Q: What does PBEsol on HSE06 geometries give for an O vacancy (charge 0; 5.2 Å into the amorphous SiO2 from the interface; nearest its centre are Si at 1.2 Å, Si at 1.4 Å and O at 2.2 Å) in a stack of structural model 2 of SiO$_2$ on (001)-oriented Si (remark: atoms' shifts narrowly missed their lab check; one small model of the interface)?
A: The defect-induced initial-state ΔE$_B$(O 1s) for one atom at a distance of 3.3 Å from the defect center is 0.10 eV, the defect-induced initial-state ΔE$_B$(Si 2p) for one atom at a distance of 3.4 Å from the defect center is -0.02 eV, the defect-induced initial-state ΔE$_B$(O 1s) for one atom at a distance of 3.6 Å from the defect center is 0.01 eV, the defect-induced initial-state Si 2p binding-energy shift for one atom 3.7 Å from the defect center (lower-valued of 2 site types at that distance) is 0.04 eV, the defect-induced initial-state Si 2p binding-energy shift for one atom 3.7 Å from the defect center (higher-valued of 2 site types at that distance) is 0.12 eV and the defect-induced initial-state ΔE$_B$(O 1s) for one atom at a distance of 3.8 Å from the defect center is -0.01 eV.

Q: What does PBEsol on HSE06 geometries give for an O vacancy (charge 0; 3.0 Å into the amorphous SiO2 from the interface; nearest its centre are Si at 1.3 Å, Si at 1.5 Å and O at 2.2 Å) in a stack of amorphous SiO$_2$/amorphous InGaZnO$_4$ heterostructure (remark: atoms' shifts narrowly missed their lab check; one small model of the interface)?
A: The defect-induced initial-state ΔE$_B$(O 1s) for one atom at a distance of 2.9 Å from the defect center is 0.11 eV, the defect-induced initial-state ΔE$_B$(Si 2p) for one atom at a distance of 3.1 Å from the defect center is 0.05 eV, the mean defect-induced chemical shift of the oxygen 1s binding energy (initial state, 2 atoms at 3.3 Å from the defect centre) is 0.04 eV, the defect-induced initial-state ΔE$_B$(Si 2p) for one atom at a distance of 3.5 Å from the defect center is 0.03 eV, the defect-induced initial-state ΔE$_B$(O 1s) for one atom at a distance of 3.5 Å from the defect center is 0.01 eV and the defect-induced initial-state Si 2p binding-energy shift averaged over 2 atoms 3.6 Å from the defect center (lower-valued of 2 site types at that distance) is 0.00 eV.